First-principles data

Crystal  Symmetry  Case  Theory  Volume [Å³ per atom]
La2Pd4GaAl3  P-4m2  -2.4% uniaxial strain along [001]  MS-PBEl  20
TiMoNiCo5  Pmm2  -  EAM (force field)  12